Simulation summary

GaP (space group F-43m), Si on Ga's site at the P core of the 30° Shockley partial, Burgers vector 1/6⟨112⟩, line along ⟨110⟩, glide plane (111), core structure: glide set, with its core atoms paired along the line, one defect per 15.4 Å of line by DFT (r2SCAN) (remark: this method missed its lab check in Si; the core shifts or is rebuilt, so it depends on the defects' spacing; includes the potential of a charged line, which depends on the cell) => binding energy to the dislocation (positive = attractive) at a Fermi level 0.29 eV above the VBM 0.08 eV, binding energy to the dislocation (positive = attractive) at a Fermi level 1 eV above the VBM 0.69 eV
a Si dangling bond (backed by two C and one N) with added Cl near the interface of nitrided SiO2 on 4H-SiC(11-20), 0.7 Å into the 4H-SiC from interface 2 by DFT (r2SCAN) (remark: one site in one model; the site was built around H, so may be tight; a lower structure may be missing; not checked against measurements) => binding energy of Cl relative to a free Cl atom (positive if bound), charge state 0 before and after binding 4.04 eV, binding energy with respect to free atomic chlorine (positive when bound) for E_F at the valence band edge of 4H-SiC 3.11 eV, binding energy relative to an isolated Cl atom with the Fermi level at midgap of 4H-SiC (positive = bound) 4.04 eV, energy gain on capture of a neutral Cl atom from vacuum (Fermi level at the 4H-SiC conduction-band minimum, positive if exothermic) 3.81 eV
amorphous Ga2O3, Ga atom (bonded to 5 O; 2.89 Å from the defect) at interstitial H (charge +1; as a hydroxyl; nearest metals Ga at 2.5 Å, Ga at 2.5 Å, Ga at 2.8 Å, Ga at 2.9 Å and Ga at 3.2 Å) by DFT (r2SCAN) (remark: not checked against measurements; a learned potential made the glass; includes a lasting rearrangement of the glass; without the cell's charged background, about 0.2 eV higher per unit of positive charge; with the core hole its sign may differ) => initial-state Ga 1s core-level shift (CLS) from the mean Ga binding energy in the defect-free film 0.47 eV, defect-induced initial-state shift in the Ga 1s binding energy of the same atom 0.11 eV
cubic Y2O3 (space group Ia-3), Zr on Y's site next to a vacancy of O, charge -1, on the Y site with 6 O at 2.25 to 2.33 Å, atom: O with 3 Y at 2.25 to 2.28 Å and 1 Zr at 2.39 Å, 2.4 Å from the defect by HSE06 ΔSCF on r2SCAN geometries (remark: such values missed their lab check; the ground state's spin is unsure) => O 1s XPS chemical shift relative to the defect-free host -0.37 eV
zinc-blende BN, Ni interstitial defect (Ni_i), in the lowest-lying minimum on its diffusion path by DFT (r2SCAN) (remark: a rival form or path lies close; not checked against measurements) => trace of the relaxation volume tensor for q = +2, E_F at the VBM 14.4 Å³, relaxation volume ΔV_rel of the +2 charge state, Fermi energy at the conduction band edge 15.5 Å³
SiH2Cl2 on fluorinated bixbyite In2O3(111) (10.1 F/nm²), molecular adsorption, coverage 0.56 nm⁻² by rev-vdW-DF2//r2SCAN+rVV10 (remark: not checked against measurements; one of several forms of this termination; at best metastable, as a reacted form is lower in r2SCAN+rVV10) => adsorption energy (negative if bound) -0.49 eV
BH2N(C(CH3)(NCH3))(CH3) on Rh(111) by detailed balance with unit sticking on rev-vdW-DF2 (remark: this method missed its lab check on binding energies; a lower, chelated state may have been missed) => log10 of the thermal desorption rate constant k_des in s⁻¹ at 400 °C -1.8
clean Au(111), ordered monolayer of the carboxylic acid C11H5F17O2 (R-COOH → RCOO* + ½ H2, R = 1H,1H,2H,2H-perfluorodecyl), 2.29 molecules/nm², 1 per cell by rev-vdW-DF2 (remark: this kind of calculation missed its lab check; such tilts were far too large; without the herringbone reconstruction) => chain tilt θ_t away from the perpendicular to the surface 58 degrees
HfSiO4 (space group I41/amd), N on O's site next to N on O's site, charge +1, spin 1/2, about C1 symmetry, nucleus: N with 1 N at 1.37 Å, 1 Si at 1.78 Å and 1 Hf at 2.14 Å, part of the defect and with the most spin by r2SCAN on HSE06 geometries (remark: a lower, rearranged state exists; in a test radical the isotropic part was over 25% off the all-electron value) => isotropic hyperfine parameter A_iso of ¹⁴N 44.9 MHz, ¹⁴N anisotropic hyperfine constant b (A∥ = a + 2b) 31.5 MHz
gallium zinc oxide (amorphous, 1 Ga per 2 Zn), O atom (of a hydroxyl; neighbours Zn at 2.06 Å (which has 4 O), Zn at 2.08 Å (4 O), Zn at 2.08 Å (4 O); H at 0.968 Å; 0.97 Å from the defect) at interstitial H (charge -1; as a hydroxyl; nearest metals Zn at 2.4 Å, Zn at 2.6 Å, Zn at 2.6 Å, Zn at 2.6 Å and Zn at 2.7 Å) by LAK ΔSCF on r2SCAN geometries (remark: a learned potential made the glass; metals trap two of the electrons, and in HSE06 such forms are almost never as stable as charge +1; includes a lasting rearrangement of the glass; without the cell's charged background, about 0.2 eV higher per unit of positive charge) => O 1s binding energy relative to the average for oxygen in the defect-free film 1.08 eV
gas-phase dissociative ionization e⁻ + Ru(vtms)(CO)4 → Ru(CO)4 + SiMe3(vinyl)⁺ + 2 e⁻, vtms: vinyltrimethylsilane by r2SCAN-D4//ωB97X-D3(BJ) (remark: not checked against measurements) => thermochemical reaction threshold ΔE(0 K) 10.06 eV
OH-terminated m-ZrO2(-111) (4.5 bridging OH nm⁻²), Zr atom (in C7H12NZr; bonded to H, N and 5 C, and to 2 O of the surface) of the adsorbed product of the step O-Zr(C5H5)(NMe2)2* → O-ZrH(C5H5)(NMe2)* + MeN=CH2 (earlier: ZrCp(NMe2)3 binds at O-H and loses NMe2 as HNMe2), adsorption density 0.75 nm⁻² by PBEsol ΔSCF on r2SCAN+rVV10 geometries (remark: its lab check passed, but had no case like this; the product may have lower forms; less sure for a transition metal in a compound) => Zr 3d5/2 binding energy shift relative to the substrate peak -0.61 eV
SiH3 adsorbed on Si-terminated CoSi2(111) precovered with 2.7 Me-amd per nm², 1.49 nm² cell, Me-amd: N,N'-dimethylacetamidinate by r2SCAN+rVV10//rev-vdW-DF2 (remark: the same calculation in rev-vdW-DF2 missed its lab check on clean surfaces; the layer has a lower arrangement that the search missed) => formation energy with SiH4(g) and H2(g) as reference states -1.09 eV
gas-phase ligand exchange InCl3 + Si(CH3)3(N(CH3)2) → In(N(CH3)2)Cl2 + SiCl(CH3)3 by transition-state theory with Eckart tunneling on ωB97M-V//ωB97X-D3(BJ) (remark: not checked against measurements; the pair may be trapped as a complex) => log10 P_rxn (per collision, T = 100 °C, high-pressure limit) -10.9, log10 P_rxn (per collision, T = 200 °C, high-pressure limit) -10.2, log10 P_rxn (per collision, T = 300 °C, high-pressure limit) -9.6, log10 P_rxn (per collision, T = 400 °C, high-pressure limit) -9.2
CH4 adsorbed on GaN(0001) with 3/4 ML Cl (three Cl per four top Ga atoms), molecular adsorption, coverage 0.95 nm⁻² by rev-vdW-DF2//r2SCAN+rVV10 (remark: not checked against measurements; the slab has an unscreened polarization field) => adsorption energy (negative if bound) -0.11 eV
gaseous Ru(OMe)2, name: dimethoxoruthenium by G0W0@ωB97X-D3(BJ)//ωB97X-D3(BJ) (remark: not checked against measurements) => binding energy of occupied level 7, counted from the highest, with levels of like energy grouped 10.5 eV, binding energy of occupied level 8, counted from the highest, with levels of like energy grouped 10.6 eV, binding energy of occupied level 9, counted from the highest, with levels of like energy grouped 10.8 eV, binding energy of occupied level 10, counted from the highest, with levels of like energy grouped 11.3 eV, binding energy of occupied level 11, counted from the highest, with levels of like energy grouped 11.4 eV, binding energy of occupied level 12, counted from the highest, with levels of like energy grouped 12.0 eV
(Be, Sb) co-doped rutile TiO2 with 1 Be and 2 Sb on Ti sites in 16 formula units, most stable configuration found, fully relaxed cell, P1 symmetry, parent rutile axes a ≤ b, monodomain response at 0 K and fixed strain by DFT (PBEsol) (remark: the same calculation in r2SCAN+rVV10 missed its lab check; the rutile cell is partly reconstructed; the rutile cell can't hold a distortion that may lower it; the cell is polar, so this may be a frozen ferroelectric's response; undoped rutile TiO2 comes out much too soft) => mean zero-frequency dielectric permittivity ε(0) 135, static dielectric constant along a 92.4, total (electronic + ionic) dielectric constant along b 100, static dielectric constant along c 212
pristine RuO2(110), ordered monolayer of the phosphonic acid C12H27O3P (R-PO(OH)2 → RPO3H* + H*, R = dodecyl, H* on a surface anion), 3.4 molecules/nm², 2 per cell by BEEF-vdW on rev-vdW-DF2 geometries (remark: not checked against measurements; r2SCAN+rVV10's magnetism here may be an artefact) => surface work function prior to functionalisation 5.79 eV
VO(OH)2–OVO(OH)2 + H2O (aqueous V–O cleavage, V2O5 cluster model), pure-water hydrolysis, 3 explicit water molecules added by ωB97M-V/SMD//B3LYP-D4 (remark: this method missed its lab check; includes the metal's uptake of water; the metal may hold too few waters; forms with a further bridge, which can be much lower, were left out) => Gibbs free energy of association of the separated reactants into the reactant complex at 25 °C 18.1 kJ/mol, relative Gibbs free energy of the V–O cleavage TS at 25 °C (separated reactants = 0) 44.9 kJ/mol
anion-substituted WZ ZnO ([Se] = 8.33% of anions), stress: 0, cell: Zn48O44Se4, polarization reversal path: lowest found without constraints, formula units switched: 48 by r2SCAN+rVV10 (remark: not checked against measurements) => transition-state energy for polarization switching, relative to the initial polar state 66.9 meV per formula unit
amorphous Si3N4 with 4.3 F and 4.3 NH per nm², Cl atom (bonded to Al; accepting an H bond from N) of intact adsorbed AlMe2Cl, coverage 0.86 per nm² by PBEsol ΔSCF on r2SCAN+rVV10 geometries (remark: its lab check passed, but had no case like this; one small patch, and a learned potential made the glass; the surface is metastable, as it has a lower form) => E_B(Cl 2p3/2) (adsorbate-free surface E_vac = 0, calibrated to one experimental line) 203.30 eV
supported Zn_3 cluster on 1L PtSe2 (1T polytype), adsorbed without reacting with the surface by r2SCAN+rVV10 (remark: this method missed its lab check) => E(heaped or upright) − E(flat-lying) 0.00 eV
Ti(OH)3–OTi(OH)3 + H2O (aqueous Ti–O cleavage, TiO2 cluster model), no added explicit waters, c(etchant) = 1 mol dm⁻³, via hydrolysis by ωB97M-V/SMD//B3LYP-D4 (remark: this method missed its lab check; the metal has fewer neighbors than in many solids, so may react far more easily than its film; the metal may hold too few waters; ωB97M-V's barriers on metals are below measured ones; forms with a further bridge, which can be much lower, were left out) => overall free-energy barrier ΔG‡ (25 °C, largest climb from the reactants or any earlier minimum) 45.8 kJ/mol, lg(k/s⁻¹) per bond from Eyring theory in pure H2O at 25 °C 4.8
InGaZnO4 (R3m) with [Y_In] = 7.7×10²⁰ cm⁻³ (6.25% of all In sites), non-SOC calculation, crystal with distinct Ga and Zn layers, ordered array of charge-neutral dopants, undoped lattice constants from r2SCAN by LAK on r2SCAN geometries (remark: the same calculation in HSE06 missed its lab check) => calculated E_g(doped) − E_g(undoped), taken between host-like band edges 0.079 eV
ferroelectric orthorhombic (Pca2_1) Hf0.5Zr0.5O2(001) sandwiched between RuAl(110) electrodes under short-circuit conditions, 8 cation planes thick, ordered alloy, CsCl-type RuAl strained to fit the film, abrupt single-domain model, polarization counted from cubic fluorite, with 1 O added for each outermost cation at its top interface, polarized toward the top interface by PBEsol with a finer k-mesh on r2SCAN+rVV10 geometries (remark: not checked against measurements; includes any change in the interface's reconstruction) => uncorrected oxygen incorporation energy at the stoichiometric interface with respect to O2 at 0 K -3.60 eV per O added
polar orthorhombic (Pca21) Hf0.75Zr0.25O2 with Ge on 3.12% of the cation sites, stress-free, one quasi-random Hf23Zr8GeO64 cell by r2SCAN+rVV10 => average dynamical charge of Ge, Born (transverse) 4.41 e, average dynamical charge of Hf, Born (transverse) 5.22 e, average dynamical charge of Zr, Born (transverse) 5.30 e, average dynamical charge of O, Born (transverse) -2.61 e
the reaction TaI5* → TaI4* + I* on Si-terminated TaSi2(10-12) precovered with 13.8 H per nm², 1.53 nm² cell by RPBE//rev-vdW-DF2 (remark: the surface itself rearranges; the layer rearranges into a higher form than its reference, and a lower one may exist; the clean surface was searched harder than the layer; it binds differently on the clean surface; the clean surface's value is doubtful) => change in apparent activation energy relative to the clean surface, both measured from the gas phase 2.34 eV
α-cristobalite SiO2(101) with 4.9 single silanols per nm², surface O atom (bonded to Si, and to Ta of the adsorbate; 0.1 Å above the adsorbate-free surface's top heavy atom) beside the adsorbed product of the step O-Ta(NMe2)4* + H → O-Ta(NMe2)3(NMeCH2)* + H2 (earlier: Ta(NMe2)5 binds at O-H and loses NMe2 as HNMe2), coverage 0.61 per nm² by r2SCAN ΔSCF on r2SCAN+rVV10 geometries (remark: its lab check passed, but had no case like this; the product may have lower forms) => E_B(O 1s) (adsorbate-free surface E_vac = 0, calibrated to one experimental line) 536.03 eV, O 1s binding energy shift relative to the substrate peak -1.94 eV, initial-state contribution to the substrate-referenced oxygen 1s binding-energy shift -1.03 eV, relaxation contribution to the O 1s chemical shift with respect to the substrate peak -0.91 eV
orthorhombic ZrSi2 (space group Cmcm), O interstitial defect (O_i), O2 partial pressure of 1 bar, provided no compound precipitates by PBEsol on rescaled r2SCAN geometries (remark: not checked against measurements; beyond the dilute limit, so only a formal value) => log₁₀ c_eq (dissolved O atoms per host atom, T = 100 °C) 10.3, log₁₀ c_eq (dissolved O atoms per host atom, T = 400 °C) 3.6, log₁₀ c_eq (dissolved O atoms per host atom, T = 800 °C) 0.5
gas-phase abstraction reaction of ScBr3 with CH3 to give ScBr2 and CH3Br by transition-state theory with Eckart tunneling on PBE0-D3(BJ)//ωB97X-D3(BJ) (remark: not checked against measurements; in ωB97M-V at 300 °C it's limited by the products' separation, so only an upper bound) => decadic logarithm of the reaction rate constant in cm³ per molecule per second at 100 °C in the high-pressure limit -28.1, decadic logarithm of the reaction rate constant in cm³ per molecule per second at 200 °C in the high-pressure limit -24.1, decadic logarithm of the reaction rate constant in cm³ per molecule per second at 300 °C in the high-pressure limit -21.5, decadic logarithm of the reaction rate constant in cm³ per molecule per second at 400 °C in the high-pressure limit -19.7
cubic SrTiO3 (Pm-3m) with F/(F+O) = 2.08% (1.0×10²¹ cm⁻³), periodic neutral impurities, r2SCAN lattice of the undoped host, spin-orbit coupling neglected by LAK on r2SCAN geometries (remark: not checked against measurements; forms that distort the whole host were lower) => Fermi energy above the conduction band edge for jellium doping of the pure host to the same electron density 0.149 eV
low-density amorphous InGaZnO4 (5.53 g/cm³), O atom (neighbours Ga at 1.88 Å (which has 4 O), In at 2.01 Å (4 O), Zn at 2.05 Å (4 O)), defect-free, melt-quenched sample 7, broadened by 1 eV, energy scale aligned to the experimental peak of ZnO by LAK with a full core hole on r2SCAN geometries (remark: such values missed their lab check; a learned potential made the glass) => onset energy of the oxygen K-edge NEXAFS spectrum at the 0.25 Mb level 530.42 eV, normalized first moment of the O K-edge XAS spectrum over 528–548 eV 538.20 eV, X-ray absorption peak energy E_p (O K edge, 1st of 5 peaks) 530.8 eV, hν at the 2nd of 5 O K-edge absorption maxima 534.4 eV, energy position of peak 3 of 5 in the O K-edge absorption spectrum 537.2 eV, energy position of peak 4 of 5 in the O K-edge X-ray absorption near-edge structure 541.0 eV